Crystal  Space group  Case  Method  Remark  Highest Γ-point phonon frequency [1/cm]
Co<sub>5</sub>Pt<sub>4</sub>Ni  Pmmm, #47  -  MACE-MPA-0 (machine-learned potential)  without LO-TO splitting  241
C<sub>7</sub>H<sub>4</sub>F<sub>2</sub>Se  P2<sub>1</sub>/m, #11  at p = 0.5 GPa  rVV10  without LO-TO splitting  3122
K2CdPb  Cmcm  -  SG4  without LO-TO splitting  161
Be2Ge2P3Sb  C2  -  PET-MAD-S 1.6 (machine-learned potential)  without LO-TO splitting  577
Ba<sub>5</sub>Mg  P4/mmm, #123  -  HSE06  without LO-TO splitting  152
Zr<sub>2</sub>InTe<sub>4</sub>  P2/m, #10  -  PBEsol  without LO-TO splitting  229
ZrVCu<sub>2</sub>Si<sub>4</sub>  P4mm, #99  -  PET-OMat-S (machine-learned potential)  without LO-TO splitting  366
Au<sub>2</sub>CdGeS<sub>4</sub>  Amm2, #38  -  MACE-MPA-0 (machine-learned potential)  doubtful: it relaxed to a cell whose proportions differ from the given one's by over 8%; without LO-TO splitting  305
C<sub>7</sub>H<sub>9</sub>NO<sub>6</sub>S  P-1, #2  at p = 1.5 GPa  SevenNet-l3i5+D3(BJ) (machine-learned potential)  without LO-TO splitting  3211
CaZrWO<sub>6</sub>  P312, #149  -  BEEF-vdW  without LO-TO splitting  748
Mg<sub>2</sub>CdZn<sub>2</sub>Se<sub>5</sub>  I-4m2, #119  -  PET-OMat-S (machine-learned potential)  without LO-TO splitting  321
TiNb2Pt4Al  R-3m  -  PET-OMat-S (machine-learned potential)  without LO-TO splitting  404
Cr<sub>3</sub>Co<sub>13</sub>  Amm2, #38  -  PET-OMat-S (machine-learned potential)  without LO-TO splitting  269
Ga<sub>2</sub>AsBi  I-42d, #122  -  optPBE-vdW  without LO-TO splitting  228
C<sub>10</sub>H<sub>2</sub>CuF<sub>12</sub>O<sub>4</sub>  P-1, #2  at p = 4 GPa  optPBE-vdW  without LO-TO splitting  3233
Hf4MoGa  P4/mcc  -  SevenNet-0 (machine-learned potential)  without LO-TO splitting  246
AuCuS  Cmcm, #63  -  PET-MAD-S 1.6 (machine-learned potential)  without LO-TO splitting  351
CB<sub>4</sub>Cl<sub>6</sub>O  R3m, #160  at p = 0.5 GPa  HSE06+D3  without LO-TO splitting  2255
Mo<sub>3</sub>Co<sub>3</sub>Ag<sub>2</sub>  Pmm2, #25  -  EAM (force field)  without LO-TO splitting  313
Mn<sub>2</sub>Co<sub>3</sub>Ga  P-3m1, #164  -  MACE-MPA-0 (machine-learned potential)  without LO-TO splitting  250
PbZn<sub>3</sub>S<sub>2</sub>Se<sub>2</sub>  Cmm2, #35  -  PBEsol  without LO-TO splitting  325
Sn<sub>2</sub>Pb<sub>6</sub>Se<sub>6</sub>TeS  Imm2, #44  -  PET-OMat-S (machine-learned potential)  without LO-TO splitting  173
Fe<sub>7</sub>Cu  Fm-3m, #225  -  EAM (force field)  without LO-TO splitting  267
Zr<sub>3</sub>TaSi<sub>2</sub>  P-3m1, #164  -  PET-OMat-S (machine-learned potential)  without LO-TO splitting  310